## SrLaAgS3 in #62
DD-r2SCANH with spin-orbit coupling results
energy by which the lowest direct gap exceeds the band gap with the DD-r2SCANH functional: 0.02 eV